Calculated properties

## LiBS2 (space group I-42d)
DFT-HSE06 results
calculated band gap E_g: 3.36 eV

## SnBi2Se (space group R-3m)
r²SCAN+rVV10 results
calculated density: 8.70 g cm⁻³
formation energy with respect to competing phases: 180 meV atom⁻¹
energy of cohesion: 2.87 eV/atom
D(E_F): 0.07 per eV per atom